Simulation summary

Crystal  Case  Method  Remark  Result
OH-terminated amorphous SiO2 (4.1 OH nm⁻²)  reaction O-[C4H12NSi]* + HfCl4 → O-HfCl3* + [C4H12NSi]Cl at a full inhibitor layer of bis(dimethylamino)dimethylsilane (bound by SiMe2(NMe2)2 + H* → SiC4H12N* + C2H7N; 2.1 per nm²), less one molecule per cell,, 1.45 nm² of surface per supercell  HSE06-D3(BJ)//r2SCAN+rVV10  not checked against measurements; one patch of a glass that a learned potential made; the reference layer relaxed to a lower form; the slab has a lower form  E_TS − E(separated reactants) 0.62 eV; energy barrier with respect to the adsorbed state 1.82 eV; ΔE_rxn (separated reactants → adsorbed products) -0.40 eV; reaction energy between isolated reactants and isolated products -0.12 eV
Ru (0001), bare  reaction RuO4 → RuO3* + O* at a full inhibitor layer of ethanethiol (bound by EtSH → C2H5S* + ½ H2; 6.3 per nm²), less one molecule per cell,, 1.57 nm² of surface per supercell  optB88-vdW//r2SCAN+rVV10  not checked against measurements; an unconfirmed saddle; the inhibitors move aside, over an unknown barrier  E_TS − E(separated reactants) -2.65 eV; shift of the transition-state energy by the inhibitor, inhibited less uninhibited surface, each at its best site 1.91 eV
hydrogenated amorphous silicon carbonitride (SiCN:H) with 39% H (modelled as Si36N22C28H54)  reaction Si-N + CH3OH → Si-OCH3 + H-N of one molecule with one Si-N bond, at one 1.77 Å bond picked as typical, with the attacked Si bonded to 1 N and 3 C, and the leaving N to 3 Si at angles of 113° and 119° to the bond  PBE0-D3(BJ) on r2SCAN+rVV10 geometries  barely checked against measurements; the glass is a bond-switching model; probably about 0.2 eV too low, to judge by coupled cluster on molecules  reaction barrier measured from the free molecule and the empty glass 1.72 eV; activation energy relative to the molecule's lowest-energy state next to the bond 2.12 eV
Cu (111), bare  reaction RuO4 → RuO3* + O* at a full inhibitor layer of butylphosphonic acid (bound by BuPO3H2 → PC4H10O3* + ½ H2; 5.4 per nm²), less one molecule per cell,, 1.48 nm² of surface per supercell  r2SCAN+rVV10  not checked against measurements; from a constrained structure, not a true saddle; the inhibitors move aside, over an unknown barrier; the reference layer relaxed to a lower form; the top may be a constrained point on the way into the layer  E_TS − E(separated reactants) -0.42 eV; shift of the transition-state energy by the inhibitor, inhibited less uninhibited surface, each at its best site 2.39 eV
OH-terminated amorphous Al2O3 (7.2 OH nm⁻²)  reaction [C2H5O]* + MoO2Cl2 → Cl* + [C2H5O]MoO2Cl at a full inhibitor layer of ethanol (bound by EtOH + OH* → C2H5O* + H2O; 5.4 per nm²), 1.11 nm² of surface per supercell  rev-vdW-DF2//r2SCAN+rVV10  not checked against measurements; an unconfirmed saddle; one patch of a glass that a learned potential made; the slab has a lower form  E_TS − E(separated reactants) -0.42 eV; energy barrier with respect to the adsorbed state 0.23 eV
hydroxylated monoclinic ZrO2(-111), with 4.5 bridging OH per nm²  reaction O-H* + Ru(tmm)(CO)3 → O-Ru(CO)3(tmm·H)* (Ru(tmm)(CO)3 = tricarbonyl(trimethylenemethane)ruthenium) at a full inhibitor layer of acetylacetone (enol) (bound by Hacac + OH* → C5H7O2* + H2O; 3.0 per nm²), less one molecule per cell,, 1.33 nm² cell  ωB97M-V//r2SCAN+rVV10  not checked against measurements; the reference layer relaxed to a lower form  E_TS − E(separated reactants) 1.07 eV; energy barrier with respect to the adsorbed state 1.75 eV; shift of the transition-state energy by the inhibitor, inhibited less uninhibited surface, each at its best site 0.63 eV; ΔE_rxn (separated reactants → adsorbed products) 0.13 eV
Cu2O(100) with 5.6 bridging OH per nm² (a model of copper's native oxide)  reaction [C6H6N]* + MoCl5 → Cl* + [C6H6N]MoCl4 at a full inhibitor layer of aniline (bound by aniline + OH* → C6H6N* + H2O; 4.2 per nm²), less one molecule per cell,, 1.43 nm² cell  optB88-vdW//r2SCAN+rVV10  not checked against measurements; a structure isn't fully relaxed; from a constrained structure, not a true saddle  E_TS − E(separated reactants) -0.14 eV
a-Si3N4 with 4.3 NH2/nm² and 4.3 NH/nm²  reaction [C8H17O3P]H* + RuO4 → [C8H17O3P]ORuO2(OH)* at a full inhibitor layer of octylphosphonic acid (bound by OctPO3H2 + NH2* → PC8H18O3* + NH3; 4.3 per nm²), less one molecule per cell,, 1.16 nm² of surface per supercell  rev-vdW-DF2//r2SCAN+rVV10  not checked against measurements; an unconfirmed saddle; its edge-sharing tetrahedra may be unusually reactive; one patch of a glass that a learned potential made; the reference layer relaxed to a lower form; the slab has a lower form  E_TS − E(separated reactants) 0.77 eV; energy barrier with respect to the adsorbed state 1.07 eV